Computed values

| Compound | Symmetry | Functional | Calculated smallest direct gap [eV] |
|---|---|---|---|
| K2SnSe3 | P-1 | RS-DDH | 3.265 |